1. orthorhombic ZrTaTi₂Si₄ (Cmmm, no. 65): GGA-PBEsol density of states within about 0.4 eV of the Fermi level 0.568 states/eV per atom, energy relative to the Pmmm order -3.344 meV/atom
2. orthorhombic LaCo₅ (Cccm, no. 66), -2.4% strain applied along the [010] axis: LDA (remark: doubtful) density of states within about 0.4 eV of the Fermi level 1.531 states/eV per atom, spin polarisation near the Fermi level -46.73 %
3. tetragonal TaWO₄ (P-42₁m, no. 113), +3% strain applied along the [100] axis: GGA-PBEsol density of states within about 0.4 eV of the Fermi level 0.377 states/eV per atom, energy relative to the unstrained cell 5.569 meV/atom, uniaxial stress, positive in tension 5.650 GPa
4. hexagonal MoB₂ (P6₃/mmc, no. 194), under 8 GPa: rSCAN density of states within about 0.4 eV of the Fermi level 0.260 states/eV per atom
5. TiMoN2 (P3m1), -1.5% biaxial strain in the (10-10) plane: GGA-PBEsol density of states within about 0.4 eV of the Fermi level 0.401 states/eV per atom, energy relative to the unstrained cell 10.70 meV/atom, mean in-plane stress, positive in tension -11.49 GPa
6. δ-Ni₂Si: GGA-PBEsol density of states within about 0.4 eV of the Fermi level 0.416 states/eV per atom
7. orthorhombic InB₇P₈ (Pmm2, no. 25): LDA density of states within about 0.4 eV of the Fermi level 0.080 states/eV per atom
8. trigonal TaWMo₂Se₈ (P3m1, no. 156), biaxial ε∥ = +2%, (0001) plane: GFN1-xTB (tight binding) density of states within about 0.4 eV of the Fermi level 0.283 states/eV per atom, energy relative to the unstrained cell 8.068 meV/atom, mean in-plane stress, positive in tension 3.200 GPa
9. Be5Fe2Al4 (C2/m), +2.4% biaxial strain in the (001) plane: rSCAN density of states within about 0.4 eV of the Fermi level 0.335 states/eV per atom, energy relative to the unstrained cell 12.43 meV/atom, mean in-plane stress, positive in tension 7.224 GPa
10. orthorhombic Hf₂ZrNbO₈ (Pmm2, no. 25): LDA (remark: doubtful) density of states within about 0.4 eV of the Fermi level 0.259 states/eV per atom
11. trigonal Zr₁₀AlGaPb₆ (P-31m, no. 162): GGA-PBE density of states within about 0.4 eV of the Fermi level 0.633 states/eV per atom
12. orthorhombic PdNi₆AgIn₄ (Pmm2, no. 25), biaxial ε∥ = +1.5%, (001) plane: r²SCAN density of states within about 0.4 eV of the Fermi level 0.710 states/eV per atom